Simulation summary

Crystal & Symmetry & Case & Functional & Remark & Result \\
\hline
Sr3CaTe4 & Cmmm & at 300 K & r²SCAN+rVV10 & - & κ$_L$ along a 7.2 W/m·K; lattice thermal conductivity along [010] 6.6 W/m·K; c-axis phonon thermal conductivity k$_{ph}$ 7.7 W/m·K \\
NaTmS$_2$ & #166 & - & r2SCAN & - & static relative permittivity 12.1 \\
zinc-blende CdTe & - & - & r²SCAN+rVV10 & - & vibrational contribution to the free energy at 50 K 17 meV atom⁻¹; vibrational contribution to the free energy at 100 K 8 meV atom⁻¹; vibrational contribution to the free energy at 200 K -24 meV atom⁻¹; vibrational contribution to the free energy at 298 K -68 meV atom⁻¹; vibrational contribution to the free energy at 600 K -247 meV atom⁻¹; vibrational contribution to the free energy at 1000 K -545 meV atom⁻¹ \\
delta-GaSe & P63mc & - & r²SCAN and r²SCAN+rVV10 & signs depend on the cell's orientation & ionic Pockels coefficient r33 0.06 pm/V; ionic Pockels coefficient r51 0.03 pm/V; ionic Pockels coefficient r13 0.02 pm/V \\